Computed values

ZrMoGe (space group Pnma), (001) slab, slab thickness = 16.6 Å by DFT-PBEsol => calculated band gap 0.0 eV
PtCu2 (space group I41/amd), (001) slab, slab thickness = 22.3 Å by hybrid DFT (HSE06) => calculated band gap 0.0 eV